Computed values

As measured, Fe2O3 (α, corundum, R-3c) has an ordered moment of 5 μB (for Fe). According to r2SCAN, CaIrO3-type Fe2O3 has a density of electronic states g(E) within roughly 0.2 eV on either side of the Fermi level of 0.227 states/eV per atom, a spin polarisation of the electronic states near the Fermi level of 55.19 % and a largest on-site spin moment of 4.111 μB.
According to LDA, CoCuAl (I4mm, no. 107) ([100] axis strained uniaxially by -1.5%) has a density of electronic states g(E) within roughly 0.2 eV on either side of the Fermi level of 0.508 states/eV per atom and an average Fermi velocity of 3.766 10⁵ m/s.
According to PBEsol, Ti4PtGa (I422, no. 97) (+2.4% biaxial strain in (110), no Poisson relaxation) has a density of electronic states g(E) within roughly 0.2 eV on either side of the Fermi level of 1.411 states/eV per atom, a strain energy of 15.94 meV atom⁻¹ and a mean in-plane stress σ_∥ (positive = tensile) of 6.490 GPa.
At the TASK level, TiC (P-6m2, no. 187) shows a density of electronic states g(E) within roughly 0.2 eV on either side of the Fermi level of 0.129 states/eV per atom.
According to LDA, MoP (P-6m2) (-1% biaxial strain in the (11-20) plane) has a density of electronic states g(E) within roughly 0.2 eV on either side of the Fermi level of 0.411 states/eV per atom and an average Fermi velocity of 5.978 10⁵ m/s.
At the r2SCAN level, CsRbAuBr4 (Pmmm) shows a density of electronic states g(E) within roughly 0.2 eV on either side of the Fermi level of 0.453 states/eV per atom.
According to PBEsol, AuSi4 (Ccce, no. 68) (remark: doubtful: the k-mesh, or the interpolation on it, may be too coarse) has a density of electronic states g(E) within roughly 0.2 eV on either side of the Fermi level of 0.387 states/eV per atom.
At the r2SCAN level, ordered In0.25Ga0.75Ni (R-3m, no. 166) shows a density of electronic states g(E) within roughly 0.2 eV on either side of the Fermi level of 0.429 states/eV per atom.
According to PBEsol, Sc2Pd4ZnIn (R-3m, no. 166) (+1.5% biaxial strain in (11-20), no Poisson relaxation) has a density of electronic states g(E) within roughly 0.2 eV on either side of the Fermi level of 0.549 states/eV per atom, a strain energy of 6.499 meV atom⁻¹ and a mean in-plane stress σ_∥ (positive = tensile) of 4.237 GPa.
According to SG4, Ta4Zr (I4/m, no. 87) has a density of electronic states g(E) within roughly 0.2 eV on either side of the Fermi level of 1.430 states/eV per atom.
At the HSE06 level, Y2PdZn (P4/mmm) shows a density of electronic states g(E) within roughly 0.2 eV on either side of the Fermi level of 0.489 states/eV per atom, an average Fermi velocity of 5.465 10⁵ m/s, a G_VRH of 35.40 GPa, a modulus of elasticity (Hill average) of 91.81 GPa, a C11 of 128.4 GPa and a C12 of 51.15 GPa.
At the r2SCAN+rVV10 level, HfNi2Al5 (I4/mmm, no. 139) (-4.5% biaxial strain in (001), no Poisson relaxation) shows a density of electronic states g(E) within roughly 0.2 eV on either side of the Fermi level of 0.243 states/eV per atom, a strain energy of 66.03 meV atom⁻¹ and a mean in-plane stress σ_∥ (positive = tensile) of -18.44 GPa.
According to LDA, FeMnNi3 (Cmcm, no. 63) (external pressure of 10 GPa) has a density of electronic states g(E) within roughly 0.2 eV on either side of the Fermi level of 0.986 states/eV per atom, a spin polarisation of the electronic states near the Fermi level of -43.26 % and a largest on-site spin moment of 3.187 μB.
According to r2SCAN+D3(BJ), TaS2 (R-3m, no. 166) (+2.25% shear, axes [11-20] and [0001]) has a density of electronic states g(E) within roughly 0.2 eV on either side of the Fermi level of 0.503 states/eV per atom, an average Fermi velocity of 5.324 10⁵ m/s, a strain energy of 0.298 meV atom⁻¹ and a shear component of the stress tensor of 0.205 GPa.
At the MS-PBEl level, VMoPtNi (Pmmm, no. 47) shows a density of electronic states g(E) within roughly 0.2 eV on either side of the Fermi level of 0.874 states/eV per atom and an average Fermi velocity of 3.154 10⁵ m/s.
According to HLE17, ordered MnIn0.5Al0.5 (P4/mmm, no. 123) has a density of electronic states g(E) within roughly 0.2 eV on either side of the Fermi level of 0.765 states/eV per atom, an average Fermi velocity of 3.385 10⁵ m/s and a spin polarisation of the electronic states near the Fermi level of -66.09 %.